Computed values

We ran PBEsol on random substitution of ruthenium by indium in cubic RuAl (ruthenium monoaluminide) in Pm$\bar{3}$m, No. 221 (11.8 per 100 lattice sites, or 24% of the Ru sites) and found that its rms displacement u$_{rms}$ of atoms from their lattice sites is 0.19 angstrom and its peak principal strain w.r.t. the perfect crystal of equal volume, any cell, error up to 2 percentage points is 0.7 %.